DFT results

crystal & case & method & remark & quadrupole coupling C_Q of ¹⁷O [MHz] \\
\hline
amorphous InGaZnO4 & O atom (bonded to 2 In and 2 Ga; 2.79 Å from the defect) at an O vacancy holding one H (charge -1; as H on metal; the missing O was bonded to 1 In, 1 Ga and 1 Zn; nearest metals Ga at 1.8 Å, Zn at 2.1 Å, In at 2.6 Å, Zn at 2.7 Å and Zn at 3.3 Å) & LAK on r2SCAN geometries & such values missed their lab check; a learned potential made the glass; it may ionize in a larger cell; metals trap two of the electrons, and in HSE06 such forms are almost never as stable as charge +1; includes a lasting rearrangement of the glass & 1.76 \\